{"formula": "Ni2Be6Si", "sg": "No. 141", "xc": "linear response in r²SCAN", "λ_e-ph": 0.14}
{"formula": "V4C2P", "sg": "No. 63", "case": "spin-orbit: if heavy", "xc": "linear response in r²SCAN", "λ_e-ph": 0.60}
{"formula": "Mg3B4O", "sg": "R-3m", "case": "spin-orbit: if heavy", "xc": "linear response in r²SCAN", "λ_e-ph": 0.71}
{"formula": "Nb2B2C", "sg": "No. 187", "xc": "linear response in r²SCAN", "λ_e-ph": 0.72}